Computed values

Formula  Symmetry  Theory  Remark  Result
Fe5V3Zn2  I4/mmm  r²SCAN  -  maximum atomic magnetic moment μ_max 2.57 μB; magnetization 0.00 T; abs((N_↑ − N_↓)/(N_↑ + N_↓)) at E_F 0.00 %
B16Cr3Ta4V13  Pmmm  r²SCAN  the magnetic order is undecided  maximum atomic magnetic moment μ_max 1.01 μB; magnetization 0.02 T; abs((N_↑ − N_↓)/(N_↑ + N_↓)) at E_F 5 %; E(lowest non-FM order) − E(FM) 0.0 meV per magnetic atom
FFe3O4  Cmcm  r²SCAN  -  maximum atomic magnetic moment μ_max 3.71 μB; magnetization 0.00 T; E(lowest non-FM order) − E(FM) -291 meV per magnetic atom
Co3Ta  R-3m  r²SCAN  -  maximum atomic magnetic moment μ_max 0.99 μB; magnetization 0.46 T; abs((N_↑ − N_↓)/(N_↑ + N_↓)) at E_F 91 %; E(lowest non-FM order) − E(FM) 14 meV per magnetic atom
Co3MnO4  Pmn21  r2SCAN+U  -  maximum atomic magnetic moment μ_max 3.96 μB; magnetization 0.48 T; E(lowest non-FM order) − E(FM) -90 meV per magnetic atom
F4NiPd  Pmn21  r2SCAN+U  -  maximum atomic magnetic moment μ_max 1.75 μB; magnetization 0.00 T; E(lowest non-FM order) − E(FM) -74 meV per magnetic atom
As2Mn2O2Sr2Zn  I4/mmm  r²SCAN  -  maximum atomic magnetic moment μ_max 3.89 μB; magnetization 0.00 T; E(lowest non-FM order) − E(FM) -502 meV per magnetic atom
AlMoO3  P21/m  r2SCAN+U  -  maximum atomic magnetic moment μ_max 1.72 μB; magnetization 0.00 T; E(lowest non-FM order) − E(FM) -78 meV per magnetic atom
YMn4C3  P4/mmm  r²SCAN  -  maximum atomic magnetic moment μ_max 1.88 μB; magnetization 1.02 T; abs((N_↑ − N_↓)/(N_↑ + N_↓)) at E_F 16 %; E(lowest non-FM order) − E(FM) 9 meV per magnetic atom
BO5RuY  P-1  r²SCAN  -  maximum atomic magnetic moment μ_max 0.90 μB; magnetization 0.00 T; E(lowest non-FM order) − E(FM) -98 meV per magnetic atom
Co(H2PO2)Cl·H2O  Pbca  r2SCAN+U+rVV10  -  maximum atomic magnetic moment μ_max 2.61 μB; magnetization 0.00 T; E(lowest non-FM order) − E(FM) -3 meV per magnetic atom
MoMn3AlAs4  Pm  r2SCAN+rVV10  the magnetic order is undecided  maximum atomic magnetic moment μ_max 4.10 μB; magnetization 0.24 T; abs((N_↑ − N_↓)/(N_↑ + N_↓)) at E_F 25 %; E(lowest non-FM order) − E(FM) -84 meV per magnetic atom